First-principles data

OsSi (Pm-3m) | PET-OMAD-S (machine-learned potential) | aggregate compressional wave velocity V_P: 5.699 km/s | v_t (polycrystal): 3.066 km/s | elastic Debye temperature θ_D: 437.5 K